When CuI adsorbed on the Al-terminated (001) face of θ-CuAl2 after preadsorption of 6.2 C2H5 species per nm² (lateral cell area: 1.46 nm²) is calculated with rev-vdW-DF2 (remark: the surface itself rearranges; the layer rearranges into a higher form than its reference, and a lower one may exist; the layer has a lower arrangement that the search missed), the shortest Cu-Cu bond length at the adsorbate/surface interface is 2.36 Å, the shortest Cu–Al bond length between adsorbate and surface is 2.58 Å and the intramolecular Cu–I bond length of the adsorbed species is 2.45 Å.